Simulation summary

r2SCAN+rVV10 gives FrCeS2 [P63/mmc] a mean Bader basin volume (Fr) of 40.6 Å³, a mean Bader basin volume (Ce) of 20.9 Å³ and a mean Bader basin volume (S) of 33.7 Å³.
r2SCAN gives Hf3Pd12Cu [P4/mmm] a mean Bader basin volume (Hf) of 12.3 Å³, a mean Bader basin volume (Pd) of 16.5 Å³ and a mean Bader basin volume (Cu) of 12.0 Å³.
r2SCAN predicts that Sr2Ni2GeN [Immm] has a mean Bader basin volume (Sr) of 19.5 Å³, a mean Bader basin volume (Ni) of 17.3 Å³, a mean Bader basin volume (Ge) of 26.8 Å³ and a mean Bader basin volume (N) of 14.4 Å³.
r2SCAN+rVV10 gives Sb2CNS3F11 [P-1] a mean Bader basin volume (Sb) of 8.3 Å³, a mean Bader basin volume (C) of 7.6 Å³, a mean Bader basin volume (N) of 15.3 Å³, a mean Bader basin volume (S) of 21.4 Å³ and a mean Bader basin volume (F) of 15.9 Å³.
r2SCAN predicts that NiAu7Zn4 [P-1] has a mean Bader basin volume (Ni) of 11.6 Å³, a mean Bader basin volume (Au) of 19.2 Å³ and a mean Bader basin volume (Zn) of 11.7 Å³.
r2SCAN+rVV10 predicts that Cs2IrI2Br4 [I4/mmm] has a mean Bader basin volume (Cs) of 36.5 Å³, a mean Bader basin volume (Ir) of 16.7 Å³, a mean Bader basin volume (I) of 42.1 Å³ and a mean Bader basin volume (Br) of 34.5 Å³.
r2SCAN+rVV10 gives CsSmGeS4 [P212121] a mean Bader basin volume (Cs) of 38.5 Å³, a mean Bader basin volume (Sm) of 17.9 Å³, a mean Bader basin volume (Ge) of 12.1 Å³ and a mean Bader basin volume (S) of 31.2 Å³.
r2SCAN predicts that Ti5Os4Be [P4/mmm] has a mean Bader basin volume (Ti) of 9.2 Å³, a mean Bader basin volume (Os) of 21.3 Å³ and a mean Bader basin volume (Be) of 11.6 Å³.
r2SCAN predicts that TlSn2SbO8 [Cmmm] has a mean Bader basin volume (Tl) of 14.8 Å³, a mean Bader basin volume (Sn) of 10.2 Å³, a mean Bader basin volume (Sb) of 8.9 Å³ and a mean Bader basin volume (O) of 13.2 Å³.
r2SCAN predicts that La3Rh2Ga2 [Pbcm] has a mean Bader basin volume (La) of 23.8 Å³, a mean Bader basin volume (Rh) of 23.7 Å³ and a mean Bader basin volume (Ga) of 22.9 Å³.
r2SCAN gives Sc2AuAlC [P4/mmm] a mean Bader basin volume (Sc) of 10.6 Å³, a mean Bader basin volume (Au) of 32.4 Å³, a mean Bader basin volume (Al) of 8.9 Å³ and a mean Bader basin volume (C) of 18.1 Å³.
r2SCAN+rVV10 predicts that RbTlBr4 [Pnna] has a mean Bader basin volume (Rb) of 28.1 Å³, a mean Bader basin volume (Tl) of 23.8 Å³ and a mean Bader basin volume (Br) of 41.5 Å³.
r2SCAN+U predicts that LiNi2P3O10 [P21/m] has a mean Bader basin volume (Li) of 3.5 Å³, a mean Bader basin volume (Ni) of 9.0 Å³, a mean Bader basin volume (P) of 2.8 Å³ and a mean Bader basin volume (O) of 14.0 Å³.
r2SCAN+rVV10 predicts that PtSe [R-3m] has a mean Bader basin volume (Pt) of 18.1 Å³ and a mean Bader basin volume (Se) of 21.2 Å³.
r2SCAN gives UNpGa [P-1] a mean Bader basin volume (U) of 21.0 Å³, a mean Bader basin volume (Np) of 19.7 Å³ and a mean Bader basin volume (Ga) of 18.9 Å³.
r2SCAN+rVV10 gives CH8BeF4LiNO [P21/c] a mean Bader basin volume (Li) of 2.9 Å³, a mean Bader basin volume (Be) of 1.3 Å³, a mean Bader basin volume (C) of 9.8 Å³, a mean Bader basin volume (O) of 20.3 Å³, a mean Bader basin volume (N) of 12.3 Å³ and a mean Bader basin volume (H) of 3.9 Å³.
r2SCAN+rVV10 predicts that Tl3BrCl2 [Immm] has a mean Bader basin volume (Tl) of 32.4 Å³, a mean Bader basin volume (Br) of 38.2 Å³ and a mean Bader basin volume (Cl) of 32.7 Å³.
r2SCAN gives Zr4CoP [P4/mcc] a mean Bader basin volume (Zr) of 17.9 Å³, a mean Bader basin volume (Co) of 19.3 Å³ and a mean Bader basin volume (P) of 20.6 Å³.
r2SCAN predicts that YScCuIn [F-43m] has a mean Bader basin volume (Y) of 16.7 Å³, a mean Bader basin volume (Sc) of 13.3 Å³, a mean Bader basin volume (Cu) of 24.6 Å³ and a mean Bader basin volume (In) of 33.5 Å³.
r2SCAN gives ScPd7Sb2 [I4/mmm] a mean Bader basin volume (Sc) of 9.9 Å³, a mean Bader basin volume (Pd) of 18.5 Å³ and a mean Bader basin volume (Sb) of 19.4 Å³.
r2SCAN+rVV10 predicts that C13H20N2O [P-1] has a mean Bader basin volume (C) of 8.7 Å³, a mean Bader basin volume (H) of 6.1 Å³, a mean Bader basin volume (O) of 17.6 Å³ and a mean Bader basin volume (N) of 11.3 Å³.
r2SCAN+U+rVV10 gives VBr2 [R-3m] a mean Bader basin volume (V) of 12.1 Å³ and a mean Bader basin volume (Br) of 32.4 Å³.
r2SCAN+rVV10 gives Ba6SbTe2I3 [C2/m] a mean Bader basin volume (Ba) of 31.0 Å³, a mean Bader basin volume (Sb) of 58.1 Å³, a mean Bader basin volume (Te) of 55.0 Å³ and a mean Bader basin volume (I) of 54.1 Å³.
r2SCAN+rVV10 gives AuSe2Br [Cm] a mean Bader basin volume (Au) of 21.5 Å³, a mean Bader basin volume (Se) of 23.3 Å³ and a mean Bader basin volume (Br) of 32.2 Å³.